First-principles data

Q: What does r²SCAN give for the As_Si substitutional defect at the Σ11 (113) symmetric [1-10]-tilt grain boundary in fluorite NiSi2 (substituting on the most compressed Si site, one solute atom per 0.72 nm²) (remark: not checked against measurements)?
A: The segregation energy from substitutional solution in the NiSi2 bulk (negative when the solute is bound) is 0.12 eV.